Calculated properties

Within r²SCAN, iodine incorporated on the tellurium sublattice (site 3 of 3) in Au2GaTe3 (Cc) (substitution level 1/18) is found to have a substitution energy of -0.19 eV.

Tin incorporated on the gallium sublattice (14-fold site) in Rh2NiGa3 (P4/mmm) (substitution level 1/12) was studied in r²SCAN, where its substitution energy equals 1.11 eV.

Within HSE06, silver incorporated on the aluminum sublattice in 211 MAX phase vanadium aluminium carbide (substitution level 1/8) (remark: doubtful: it includes the strain energy of another functional's geometry) is found to have a substitution energy of 1.58 eV.

Within r²SCAN+rVV10, Ti substituting for Fe in Heusler FeCo2Ge (Fm-3m) (1 in 8) is found to have a substitution energy of -0.91 eV.

Sodium incorporated on the tin sublattice in distrontium stannate (P42/ncm) (substitution level 1/4) was studied in AM05 (remark: doubtful: it includes the strain energy of another functional's geometry), where its substitution energy equals 7.00 eV.

Silicon incorporated on the germanium sublattice in MnGaGe (P4/nmm) (substitution level 1/8) was studied in HSE06 (remark: doubtful), where its substitution energy equals 0.14 eV.

Within TM, palladium incorporated on the gold sublattice (site 1 of 2) in AuIn2 (P31m) (substitution level 1/9) (remark: doubtful: it includes the strain energy of another functional's geometry) is found to have a substitution energy of -0.74 eV.

Within r²SCAN, silicon incorporated on the carbon sublattice in RbC2O2 (P-1) (substitution level 1/12) is found to have a substitution energy of 0.08 eV.

Ge substituting for C (next to 4 Ta and 2 W) in Ta2W3TiC6 (P4mm) (1 in 24) was studied in GGA-PBEsol, where its substitution energy equals 4.33 eV.

Within r²SCAN+rVV10, gold incorporated on the sulfur sublattice (site 1 of 3) in hafnium trisulphide (P21/m) (substitution level 1/24) (remark: doubtful: it includes the strain energy of another functional's geometry) is found to have a substitution energy of 1.50 eV.

Within PET-OMat-S (machine-learned potential), molybdenum incorporated on the titanium sublattice (14-fold site) in Ti3MnRh2 (P4/mmm) (substitution level 1/12) is found to have a substitution energy of 1.51 eV.

Within r²SCAN, titanium incorporated on the ruthenium sublattice in RuCuO4 (Pnc2) (substitution level 1/4) (remark: doubtful: the cells may be in different spin or electronic states, so their differences needn't come from the stated change) is found to have a substitution energy of -5.78 eV.

Within PET-MAD-S 1.6 (machine-learned potential), lead incorporated on the indium sublattice (site 1 of 2) in Sr9In3O2 (P-3) (substitution level 1/9) is found to have a substitution energy of -0.80 eV.

Oxygen incorporated on the carbon sublattice in TiTaCN (R3m) (substitution level 1/7) was studied in GGA-PBEsol, where its substitution energy equals -2.55 eV.

Sn substituting for Pt in a sheet of PtTe2 (1 in 12) was studied in WC (remark: doubtful: it includes the strain energy of another functional's geometry), where its substitution energy equals 0.15 eV.

Hafnium incorporated on the calcium sublattice (next to 3 Ga, 7 In and 3 Pt) in Ca2Pt2In3Ga (Cm) (substitution level 1/8) was studied in r²SCAN, where its substitution energy equals 1.23 eV.

Within PET-OMAD-S (machine-learned potential), zirconium incorporated on the tantalum sublattice (site 2 of 3) in TiTa5C3 (R3) (substitution level 1/20) is found to have a substitution energy of 0.18 eV.

Mn substituting for Zn in ilmenite-type ZnGeO3 (R-3) (1 in 8) was studied in r²SCAN+rVV10, where its substitution energy equals -0.62 eV.

Within BEEF-vdW, lithium incorporated on the copper sublattice in RuCu3Al8 (Pm-3m) (substitution level 1/6) is found to have a substitution energy of 1.07 eV.

Within LDA, germanium incorporated on the platinum sublattice in PtTe (R-3m) (substitution level 1/14) (remark: doubtful: it includes the strain energy of another functional's geometry) is found to have a substitution energy of 0.92 eV.

Silver incorporated on the zinc sublattice (site 2 of 2) in CdHgZn2Te4 (R3m) (substitution level 1/8) was studied in PET-OMat-S (machine-learned potential), where its substitution energy equals 0.76 eV.

Silicon incorporated on the nitrogen sublattice in In6NP5 (P3m1) (substitution level 1/4) was studied in r²SCAN, where its substitution energy equals -0.05 eV.

Within LDA, rhodium incorporated on the cobalt sublattice in B2 cobalt monoaluminide (Pm-3m) (substitution level 1/16) (remark: doubtful: it includes the strain energy of another functional's geometry) is found to have a substitution energy of -0.61 eV.

Within r²SCAN, indium incorporated on the zinc sublattice in cubic trizinc dinitride (substitution level 1/24) (remark: doubtful) is found to have a substitution energy of 1.35 eV.

Silicon incorporated on the antimony sublattice (8-fold site) in RbSb (P21/c) (substitution level 1/16) was studied in GGA-PBEsol, where its substitution energy equals 1.38 eV.

P substituting for O in Ti4Cu2O (Fd-3m) (1 in 4) was studied in GGA-PBEsol, where its substitution energy equals 4.59 eV.

Niobium incorporated on the tantalum sublattice in TaNi3 (P63/mmc) (substitution level 1/6) was studied in r²SCAN, where its substitution energy equals 0.21 eV.

Within r²SCAN, Sb substituting for Mn in MnAl12 (Im-3) (1 in 4) is found to have a substitution energy of 4.47 eV.

Cadmium incorporated on the lithium sublattice in Li2CuAsS4 (I-42m) (substitution level 1/8) was studied in LDA (remark: doubtful: it includes the strain energy of another functional's geometry), where its substitution energy equals 1.44 eV.

Phosphorus incorporated on the nitrogen sublattice (site 1 of 5) in Ti2Nb4CN5 (P1) (substitution level 1/15) was studied in GGA-PBEsol, where its substitution energy equals 2.94 eV.

Within LDA, tungsten incorporated on the gallium sublattice in tetragonal silver gallium disulfide (substitution level 1/10) (remark: doubtful: it includes the strain energy of another functional's geometry) is found to have a substitution energy of 2.94 eV.

Within r²SCAN+D3(BJ)-ATM, Ge substituting for As (site 3 of 3) in Ga8P5As3 (P1) (1 in 6) (remark: doubtful) is found to have a substitution energy of 1.46 eV.